DFT results

In2GaP3 (Imm2), (1 0 0)-oriented surface, 6.0 Å slab by DFT-LDA -> ionization potential 5.41 eV
GeSb2SeTe3 (R3m), P substituting for Te (next to 3 Sb), 1 in 12 by rev-vdW-DF2 -> cell parameter a 4.170 Å, unit-cell edge length c 40.64 Å, mean distance between the dopant and its 3 nearest neighbours 2.664 Å, volumetric strain based on volume per atom -2.479 %
NaCl-type indium(II) telluride by r2SCAN meta-GGA -> DOS near EF (about ±0.4 eV) 0.433 states/eV per atom
ZnSnAsP (Cc), point defect O(i)^{×}, 32-site supercell by r2SCAN meta-GGA -> max. displacement of host atoms 0.537 Å
InAl2GaSb4 (Pmm2) by MACE-MPA-0 (machine-learned potential) -> formation enthalpy -0.15 eV atom⁻¹
Pt2Al3 (P-3m1), at a (0001) biaxial strain of -0.8% by DFT (PBE) -> DOS near EF (about ±0.4 eV) 0.186 states/eV per atom
SnSi2Ge3 (I-4m2), point defect Sn(Ge)^{×} (next to 2 Si and 2 Sn), biaxially strained by +1% in the (001) plane, supercell of 54 atoms, pure-element chemical potentials by RPBE (remark: doubtful: it includes the strain energy of another functional's geometry) -> formation energy 0.62 eV
rock-salt ScN (Fm-3m), (001) surface, 20.3 Å film by LAK -> ionization potential 3.87 eV
Ba2YTaO6 (barium yttrium tantalate) (Fm-3m), (1 1 0)-oriented surface, 8.9 Å slab by DFT (PBEsol) -> ionization potential 5.34 eV
KLuF4 (potassium lutetium tetrafluoride) (R-3m), (11-20)-oriented surface, 7.7 Å slab by HSE06@PBE -> calculated energy band gap 8.84 eV
anti-CdI2-type Ti2O (P-3m1), (10-10) surface, 12.9 Å film by DFT-LDA -> surface energy 3.10 J/m2
In2Ga4PSb5 (Pm) by DFT-LDA -> calculated energy band gap 0.00 eV
BaSrZrTiO6 (Pmm2) by DFT (PBEsol) -> hole effective mass (harmonic mean over directions) 1.312 mₑ, maximum phonon frequency at Γ (simulation cell) 781.3 cm⁻¹
Si2N2O (disilicon dinitride oxide) (Cmc2_1), (0 1 0)-oriented surface, 5.5 Å slab by HSE06@PBE -> ionization potential 7.23 eV
ordered Sn0.5Ge0.5S (Cm), (0 1 0)-oriented surface, 4.0 Å slab by vdW-DF2 -> electron affinity χ 3.77 eV
zinc blende Si0.5Ge0.5, (1 1 0)-oriented surface, 11.9 Å layer with hydrogen surface passivation by HSEsol -> calculated energy band gap 1.58 eV [expt.: Si0.5Ge0.5 (alloy, amorphous): optical gap 1.43 eV (film, hydrogenated a-Si,Ge:H, about 50 at.% Ge, magnetron sputtered, Tauc plot)]
Al3P2As, (100) film, t_film ≈ 8 Å, surface ∥ parent {110}_cubic by r2SCAN meta-GGA -> calculated minimum direct band gap 1.893 eV
NbWMo (Fmm2), (0 1 0)-oriented surface, 9.0 Å slab by DFT (PBEsol) -> WF 4.64 eV
Al4Ga2Te3Se3, point defect Pb(Ga) (next to 1 Al and 3 Se) in a sheet, with 25% lead by HSE06 hybrid DFT (remark: doubtful) -> electron affinity χ 4.30 eV
NiTiCl6 (R3), sheet, 2L by rev-vdW-DF2 -> mean nearest-neighbour (NN) spacing 2.354 Å, height difference Δz between the highest and lowest atoms 8.463 Å, mean interlayer distance 5.748 Å
β-BaZn2As2 (I4/mmm), (101) surface, 3.9 Å film by AM05 -> ionization potential 3.73 eV
PtPd2 (I4/mmm), (0 0 1)-oriented surface, 5.9 Å slab by EAM (force field) -> surface energy 1.39 J/m2
CdSn5O6 (Pmm2), sheet, 2L by rVV10 -> cleavage energy Ecl 0.58 J/m2
wurtzite AlN (P63mc), (10-10) surface, 5.4 Å film by PBE+D3(BJ) -> calculated minimum direct band gap 2.707 eV [expt.: bulk AlN (adamantine, P63mc): band gap 6.2 eV (300 K)]